Simulation summary

formula & space group & theory & result \\
\hline
InSnCrF$_{6}$ & P3, no. 143 & rVV10 & elastic constant C44 13.53 GPa; largest spin moment on one atom 2.492 μB; Poisson's ratio (Hill average) 0.275 \\
MgTiN$_{2}$ & P3m1, no. 156 & DFT (PBEsol) & bulk modulus 188 GPa \\